Q: What does r²SCAN+U give for triclinic Ta₂CuO₆ (P1̄)?
A: The main component Vzz of the EFG tensor at Cu is -14.5 ×10²¹ V/m², the asymmetry parameter of the electric field gradient at Cu is 0.10, the Cu quadrupolar coupling constant CQ (absolute value) is 77.2 MHz, the max. NQR freq. (Cu) is 38.6 MHz, the main component Vzz of the EFG tensor at Ta is -22.2 ×10²¹ V/m² and the asymmetry parameter of the electric field gradient at Ta is 0.79.

Task: estimate the r2SCAN result for orthorhombic InCa₄Si₃ (Pmm2).
Answer: main component Vzz of the EFG tensor at In -4.74 ×10²¹ V/m², asymmetry parameter of the electric field gradient at In 0.09, In quadrupolar coupling constant CQ (absolute value) 88.5 MHz and max. NQR freq. (In) 14.7 MHz

Task: estimate the r2SCAN result for L10 Ni2FeGa (I4/mmm).
Answer: main component Vzz of the EFG tensor at Ga 1.11 ×10²¹ V/m², asymmetry parameter of the electric field gradient at Ga 0.00, Ga quadrupolar coupling constant CQ (absolute value) 4.60 MHz and max. NQR freq. (Ga) 2.30 MHz

Task: estimate the r2SCAN result for tetragonal CuMgAs (P4/nmm).
Answer: main component Vzz of the EFG tensor at Mg -0.39 ×10²¹ V/m², asymmetry parameter of the electric field gradient at Mg 0.00, Mg quadrupolar coupling constant CQ (absolute value) 1.88 MHz, max. NQR freq. (Mg) 0.563 MHz, main component Vzz of the EFG tensor at Cu -0.66 ×10²¹ V/m² and asymmetry parameter of the electric field gradient at Cu 0.00

Task: estimate the r2SCAN result for tetragonal ordered In₃.₇₅Ga₀.₂₅Sn (P4/mmm).
Answer: main component Vzz of the EFG tensor at Ga -1.34 ×10²¹ V/m², asymmetry parameter of the electric field gradient at Ga 0.00, Ga quadrupolar coupling constant CQ (absolute value) 5.52 MHz and max. NQR freq. (Ga) 2.76 MHz

Task: estimate the r2SCAN result for tetragonal CeLiPO (P4/nmm).
Answer: main component Vzz of the EFG tensor at O 0.57 ×10²¹ V/m², asymmetry parameter of the electric field gradient at O 0.00, O quadrupolar coupling constant CQ (absolute value) 0.356 MHz and max. NQR freq. (O) 0.107 MHz

Q: What does r2SCAN give for tetragonal InFeTi₂ (P4/mmm)?
A: The main component Vzz of the EFG tensor at Ti is 0.82 ×10²¹ V/m², the asymmetry parameter of the electric field gradient at Ti is 0.00, the Ti quadrupolar coupling constant CQ (absolute value) is 4.92 MHz, the max. NQR freq. (Ti) is 1.05 MHz, the main component Vzz of the EFG tensor at Fe is 1.86 ×10²¹ V/m² and the asymmetry parameter of the electric field gradient at Fe is 0.00.

Task: estimate the r2SCAN result for Bi3NbO7 (C2221).
Answer: main component Vzz of the EFG tensor at Nb -2.02 ×10²¹ V/m², asymmetry parameter of the electric field gradient at Nb 0.96, Nb quadrupolar coupling constant CQ (absolute value) 15.6 MHz and max. NQR freq. (Nb) 2.40 MHz

Task: estimate the r²SCAN+rVV10 result for Sc2CBr2 (R-3m).
Answer: main component Vzz of the EFG tensor at Sc 0.30 ×10²¹ V/m², asymmetry parameter of the electric field gradient at Sc 0.00, Sc quadrupolar coupling constant CQ (absolute value) 1.61 MHz, max. NQR freq. (Sc) 0.345 MHz, main component Vzz of the EFG tensor at C 0.06 ×10²¹ V/m² and asymmetry parameter of the electric field gradient at C 0.00

Task: estimate the r²SCAN+rVV10 result for monoclinic GaBa₂AsO (P2₁/m).
Answer: main component Vzz of the EFG tensor at Ga -10.9 ×10²¹ V/m², asymmetry parameter of the electric field gradient at Ga 0.21, Ga quadrupolar coupling constant CQ (absolute value) 44.9 MHz, max. NQR freq. (Ga) 22.6 MHz, main component Vzz of the EFG tensor at As -11.9 ×10²¹ V/m² and asymmetry parameter of the electric field gradient at As 0.62

Task: estimate the r2SCAN result for orthorhombic Mn₂LaC₂ (Fddd).
Answer: main component Vzz of the EFG tensor at La 4.61 ×10²¹ V/m², asymmetry parameter of the electric field gradient at La 0.04, La quadrupolar coupling constant CQ (absolute value) 22.9 MHz, max. NQR freq. (La) 4.92 MHz, main component Vzz of the EFG tensor at Mn 4.32 ×10²¹ V/m² and asymmetry parameter of the electric field gradient at Mn 0.06

Q: What does r²SCAN+rVV10 give for orthorhombic SnIn₄S₇ (Pmn2₁)?
A: The main component Vzz of the EFG tensor at Sn is -13.8 ×10²¹ V/m² and the asymmetry parameter of the electric field gradient at Sn is 0.20.

Task: estimate the r2SCAN result for hexagonal Al₃MnTa₂ (P6₃/mmc).
Answer: main component Vzz of the EFG tensor at Ta 5.67 ×10²¹ V/m², asymmetry parameter of the electric field gradient at Ta 0.51, Ta quadrupolar coupling constant CQ (absolute value) 435 MHz, max. NQR freq. (Ta) 90.6 MHz, main component Vzz of the EFG tensor at Mn 1.41 ×10²¹ V/m² and asymmetry parameter of the electric field gradient at Mn 0.36

Task: estimate the r²SCAN+rVV10 result for C11H9N5OS (P-1).
Answer: main component Vzz of the EFG tensor at O 13.7 ×10²¹ V/m², asymmetry parameter of the electric field gradient at O 0.18, O quadrupolar coupling constant CQ (absolute value) 8.50 MHz, max. NQR freq. (O) 2.53 MHz, main component Vzz of the EFG tensor at S 20.9 ×10²¹ V/m² and asymmetry parameter of the electric field gradient at S 0.72

Task: estimate the r²SCAN+U+rVV10 result for triclinic Fe₂CsGeI₈ (P1).
Answer: main component Vzz of the EFG tensor at Cs -5.36 ×10²¹ V/m², asymmetry parameter of the electric field gradient at Cs 0.78, Cs quadrupolar coupling constant CQ (absolute value) 0.444 MHz, max. NQR freq. (Cs) 0.089 MHz, main component Vzz of the EFG tensor at Ge -1.67 ×10²¹ V/m² and asymmetry parameter of the electric field gradient at Ge 0.93

Task: estimate the r2SCAN result for hexagonal Rh₆MoV (P6̄m2).
Answer: main component Vzz of the EFG tensor at V -1.45 ×10²¹ V/m², asymmetry parameter of the electric field gradient at V 0.00, V quadrupolar coupling constant CQ (absolute value) 1.82 MHz, max. NQR freq. (V) 0.391 MHz, main component Vzz of the EFG tensor at Mo -2.43 ×10²¹ V/m² and asymmetry parameter of the electric field gradient at Mo 0.00

Task: estimate the r²SCAN+rVV10 result for monoclinic CaI₂·4H₂O (P2₁/c).
Answer: main component Vzz of the EFG tensor at Ca 4.00 ×10²¹ V/m², asymmetry parameter of the electric field gradient at Ca 0.36, Ca quadrupolar coupling constant CQ (absolute value) 3.95 MHz, max. NQR freq. (Ca) 0.835 MHz, main component Vzz of the EFG tensor at I 7.64 ×10²¹ V/m² and asymmetry parameter of the electric field gradient at I 0.40

Q: What does r²SCAN+U give for Cs3PuNb2O8 (P-3m1)?
A: The main component Vzz of the EFG tensor at Nb is -0.68 ×10²¹ V/m², the asymmetry parameter of the electric field gradient at Nb is 0.02, the Nb quadrupolar coupling constant CQ (absolute value) is 5.25 MHz and the max. NQR freq. (Nb) is 0.876 MHz.

Task: estimate the r2SCAN result for monoclinic NbO₅P (Cc).
Answer: main component Vzz of the EFG tensor at Nb -8.38 ×10²¹ V/m², asymmetry parameter of the electric field gradient at Nb 0.44, Nb quadrupolar coupling constant CQ (absolute value) 64.9 MHz, max. NQR freq. (Nb) 10.6 MHz, main component Vzz of the EFG tensor at P 1.17 ×10²¹ V/m² and asymmetry parameter of the electric field gradient at P 0.76

Task: estimate the r2SCAN result for hexagonal CrB₂ (P6₃/mmc).
Answer: main component Vzz of the EFG tensor at Cr -4.07 ×10²¹ V/m², asymmetry parameter of the electric field gradient at Cr 0.00, Cr quadrupolar coupling constant CQ (absolute value) 14.8 MHz and max. NQR freq. (Cr) 7.38 MHz

Task: estimate the r2SCAN result for trigonal PtTlKF₆ (P3̄1c).
Answer: main component Vzz of the EFG tensor at F 21.1 ×10²¹ V/m² and asymmetry parameter of the electric field gradient at F 0.05

Q: What does r2SCAN give for orthorhombic WNb₅ (Cmmm)?
A: The main component Vzz of the EFG tensor at W is -2.29 ×10²¹ V/m² and the asymmetry parameter of the electric field gradient at W is 0.75.

Q: What does r2SCAN give for tetragonal Al₉Ni₂Ca (I4₁/amd)?
A: The main component Vzz of the EFG tensor at Ca is -0.92 ×10²¹ V/m², the asymmetry parameter of the electric field gradient at Ca is 0.00, the Ca quadrupolar coupling constant CQ (absolute value) is 0.905 MHz, the max. NQR freq. (Ca) is 0.194 MHz, the main component Vzz of the EFG tensor at Ni is -0.62 ×10²¹ V/m² and the asymmetry parameter of the electric field gradient at Ni is 0.09.

Q: What does r²SCAN+rVV10 give for monoclinic IrLa₄Te₂S (P2/m)?
A: The main component Vzz of the EFG tensor at S is 0.46 ×10²¹ V/m², the asymmetry parameter of the electric field gradient at S is 0.60, the S quadrupolar coupling constant CQ (absolute value) is 0.779 MHz and the max. NQR freq. (S) is 0.413 MHz.

Q: What does r2SCAN give for orthorhombic Pd₂Mg₅La (Immm)?
A: The main component Vzz of the EFG tensor at La is 12.2 ×10²¹ V/m², the asymmetry parameter of the electric field gradient at La is 0.04, the La quadrupolar coupling constant CQ (absolute value) is 60.9 MHz, the max. NQR freq. (La) is 13.1 MHz, the main component Vzz of the EFG tensor at Pd is -3.39 ×10²¹ V/m² and the asymmetry parameter of the electric field gradient at Pd is 0.21.

Q: What does r²SCAN+rVV10 give for rhombohedral Ag₈TeBr₆ (R3̄)?
A: The main component Vzz of the EFG tensor at Te is 22.1 ×10²¹ V/m², the asymmetry parameter of the electric field gradient at Te is 0.00, the main component Vzz of the EFG tensor at Br is 13.5 ×10²¹ V/m², the asymmetry parameter of the electric field gradient at Br is 0.50, the Br quadrupolar coupling constant CQ (absolute value) is 101 MHz and the max. NQR freq. (Br) is 52.6 MHz.

Task: estimate the r2SCAN result for Ca8RhBi2 (C2/m).
Answer: main component Vzz of the EFG tensor at Rh -1.25 ×10²¹ V/m², asymmetry parameter of the electric field gradient at Rh 0.03, main component Vzz of the EFG tensor at Bi 11.4 ×10²¹ V/m², asymmetry parameter of the electric field gradient at Bi 0.06, Bi quadrupolar coupling constant CQ (absolute value) 116 MHz and max. NQR freq. (Bi) 19.4 MHz

Q: What does r2SCAN give for tetragonal Sc₅Si₂As (I4/mcm)?
A: The main component Vzz of the EFG tensor at Si is 2.78 ×10²¹ V/m², the asymmetry parameter of the electric field gradient at Si is 0.42, the main component Vzz of the EFG tensor at As is 3.49 ×10²¹ V/m², the asymmetry parameter of the electric field gradient at As is 0.00, the As quadrupolar coupling constant CQ (absolute value) is 26.2 MHz and the max. NQR freq. (As) is 13.1 MHz.

Q: What does r2SCAN give for hexagonal Cd₃Sc (P6₃/mmc)?
A: The main component Vzz of the EFG tensor at Sc is 1.25 ×10²¹ V/m², the asymmetry parameter of the electric field gradient at Sc is 0.00, the Sc quadrupolar coupling constant CQ (absolute value) is 6.64 MHz, the max. NQR freq. (Sc) is 1.42 MHz, the main component Vzz of the EFG tensor at Cd is 5.42 ×10²¹ V/m² and the asymmetry parameter of the electric field gradient at Cd is 0.96.

Task: estimate the r²SCAN+rVV10 result for triclinic C₆H₈O₆U (P1̄).
Answer: main component Vzz of the EFG tensor at U 102 ×10²¹ V/m² and asymmetry parameter of the electric field gradient at U 0.04

Q: What does r2SCAN give for orthorhombic Mn₄GeAs₃ (Pmm2)?
A: The main component Vzz of the EFG tensor at Ge is 1.74 ×10²¹ V/m², the asymmetry parameter of the electric field gradient at Ge is 0.13, the Ge quadrupolar coupling constant CQ (absolute value) is 8.26 MHz and the max. NQR freq. (Ge) is 1.38 MHz.

Task: estimate the r²SCAN+rVV10 result for monoclinic AgP₃Se₆ (C2).
Answer: main component Vzz of the EFG tensor at Ag 3.78 ×10²¹ V/m² and asymmetry parameter of the electric field gradient at Ag 0.38